When W2FeSrBa4O12 (P2/m) is calculated with r2SCAN+U, the net magnetization is 0.00 Bohr magnetons per atom.
We ran hybrid DFT (HSE06) on Ag2MgGeSe4 (I-42m) and found that its net magnetization is 0.00 Bohr magnetons per atom.
When ordered BeSe0.8S0.2 (P-4m2) is calculated with r2SCAN+rVV10, the net magnetization is 0.00 Bohr magnetons per atom.
When Ti3O4F (Cmcm) is calculated with DFT (PBEsol) (remark: the magnetic order is undecided), the net magnetization is 0.00 Bohr magnetons per atom.
We ran r2SCAN+D4 on Si6As8Se3 (P31m) and found that its net magnetization is 0.00 Bohr magnetons per atom.
We ran r2SCAN+rVV10 on thorium monotelluride (Fm-3m) and found that its net magnetization is 0.00 Bohr magnetons per atom.
When FeBiO4 (I41md) is calculated with r2SCAN+U, the net magnetization is 0.00 Bohr magnetons per atom.
We ran r2SCANh on sodium metaniobate (Cmc21) and found that its net magnetization is 0.00 Bohr magnetons per atom.
When Mo2CaC3 (P63/mmc) is calculated with DFT (PBEsol), the net magnetization is 0.00 Bohr magnetons per atom.
We ran HSEsol on Ti3ScY2Ba3N9 (C2/c) and found that its net magnetization is 0.00 Bohr magnetons per atom.
We ran DFT (r2SCAN) on ordered Ta0.5Nb2.5Sn (P-4m2) and found that its net magnetization is 0.00 Bohr magnetons per atom.
We ran DFT (r2SCAN) on tricalcium borate (R-3c) and found that its net magnetization is 0.00 Bohr magnetons per atom.
We ran DFT (r2SCAN) on Nb4TiN10 (P4/mmm) (remark: the magnetic order is undecided) and found that its net magnetization is 0.04 Bohr magnetons per atom.
When TaAs2S2 (R-3m) is calculated with r2SCAN+rVV10, the net magnetization is 0.00 Bohr magnetons per atom.
When GaZn2Ba6 (Fmmm) is calculated with optB86b-vdW, the net magnetization is 0.00 Bohr magnetons per atom.
When Hf6Se2S (P-3m1) is calculated with DFT (r2SCAN), the net magnetization is 0.00 Bohr magnetons per atom.
We ran DFT (r2SCAN) on Ti2Fe3Co3 (P-6m2) and found that its net magnetization is 1.20 Bohr magnetons per atom.
We ran DFT (r2SCAN) on W3N2 (R-3m) and found that its net magnetization is 0.00 Bohr magnetons per atom.
When calcium metastannate (R-3) is calculated with hybrid DFT (HSE06), the net magnetization is 0.00 Bohr magnetons per atom.
When Hf2TaC2P (P63mc) is calculated with DFT (r2SCAN), the net magnetization is 0.00 Bohr magnetons per atom.
When Ti2MnZnO6 (R3) is calculated with r2SCAN+U, the net magnetization is 0.00 Bohr magnetons per atom.
We ran DFT (r2SCAN) on BiY2Te (R-3m) and found that its net magnetization is 0.00 Bohr magnetons per atom.
We ran r2SCAN+U on bismuth iron oxide (P4mm) and found that its net magnetization is 0.00 Bohr magnetons per atom. Experimentally, BiFeO3 (perovskite) has a saturation moment per atom of 0.01 μB (in a saturating field, 5 K, weak ferromagnetism of canted antiferromagnet, epitaxial film, SQUID magnetometry).
When Al10Ga3ZnHfLu (P4mm) is calculated with DFT (PBEsol), the net magnetization is 0.00 Bohr magnetons per atom.
When boron nitride (P42/mmc) is calculated with DFT (r2SCAN), the net magnetization is 0.00 Bohr magnetons per atom.
We ran r2SCAN+rVV10 on ordered Hg0.2Zn0.8Te (P21) and found that its net magnetization is 0.00 Bohr magnetons per atom.
When pyrite-type manganese disulphide is calculated with DFT (r2SCAN), the net magnetization is 0.00 Bohr magnetons per atom.
When Pd5BaSb4 (P4/n) is calculated with DFT (r2SCAN), the net magnetization is 0.00 Bohr magnetons per atom.
When Nb3ZrN3 (Pm-3m) is calculated with DFT (PBEsol), the net magnetization is 0.00 Bohr magnetons per atom.
When AlNOF4 (Cmcm) is calculated with r2SCAN+rVV10, the net magnetization is 0.00 Bohr magnetons per atom.
When Al16Mg5O3 (I4/mmm) is calculated with DFT (r2SCAN), the net magnetization is 0.00 Bohr magnetons per atom.
When Co17Hf2 (R-3m) is calculated with DFT (r2SCAN), the net magnetization is 1.45 Bohr magnetons per atom.